1. amorphous InGaZnO4 (cooled at 270 K/ps), Ga atom (neighbours O at 1.87, 1.88 and 1.91 Å; H at 1.52 Å; nearest metal Ga at 2.89 Å; 1.52 Å from the defect) at interstitial H (charge -1; as H on metal; nearest metals Ga at 1.5 Å, Zn at 2.5 Å, In at 2.6 Å, Zn at 2.9 Å and In at 3.3 Å): r2SCAN meta-GGA (remark: such values missed their lab check; a learned potential made the glass; usually not the lowest form at this charge) quadrupole coupling C_Q of ⁷¹Ga -35.7 MHz, field-gradient asymmetry η 0.54